With r2SCAN, we obtain for La$_2$MnScS$_6$ [P2$_1$/c] a net spin moment of 0.00 Bohr magnetons per atom.
Calculations on Sc$_6$CoRu$_5$ [Immm] with r2SCAN yield a net spin moment of 0.00 Bohr magnetons per atom.
With r2SCAN, we obtain for Ba$_3$ZrRuO$_7$ [I4mm] a net spin moment of 0.00 Bohr magnetons per atom.
Calculations on TlPuVO$_6$ [C2] with r2SCAN+U yield a net spin moment of 0.22 Bohr magnetons per atom.